Simulation summary

When an In atom (bonded to 5 O; 3.92 Å from the defect) at interstitial H (charge +1; as a hydroxyl; nearest metals Zn at 2.2 Å, In at 2.5 Å, In at 2.6 Å, Ga at 2.6 Å and In at 2.7 Å) in InGaZnO4 in the amorphous state is calculated with r2SCAN (remark: such values missed their lab check, which had only other elements; a learned potential made the glass), the ¹¹⁵In NMR quadrupolar coupling parameter C_Q is 237 MHz and the asymmetry ηQ of the quadrupole coupling tensor is 0.72.